Calculations on In4Ga5 (I4/mmm) with r2SCAN yield a colour CIELAB (L*) of 96, a colour CIELAB (a*) of 0.00, a colour CIELAB (b*) of -1 and a colour CIELAB (C*) of 1.
With r2SCAN, we obtain for LaMg$_3$Ir (P2$_1$/m) a colour CIELAB (L*) of 82, a colour CIELAB (a*) of -1, a colour CIELAB (b*) of 3 and a colour CIELAB (C*) of 3.
With r2SCAN, we obtain for ErPtGe$_2$ (Immm) a colour CIELAB (L*) of 75, a colour CIELAB (a*) of 0.00, a colour CIELAB (b*) of 0.00 and a colour CIELAB (C*) of 1.
Calculations on Sr$_3$Rh$_7$Zn$_2$ (R$\bar{3}$m) with r2SCAN yield a colour CIELAB (L*) of 85, a colour CIELAB (a*) of 1, a colour CIELAB (b*) of 5 and a colour CIELAB (C*) of 5.